compound	symmetry	theory	heavier of the conduction- and valence-band density-of-states masses with the r²SCAN functional [mₑ]
Cs2PdAuCl5	P4/mmm, no. 123	a calculation of effective masses (r2SCAN on HSE06's structure, without spin-orbit coupling)	3.38
Rb2CuPdCl5	P4/mmm, no. 123	a calculation of effective masses (r2SCAN on HSE06's structure, without spin-orbit coupling)	2.24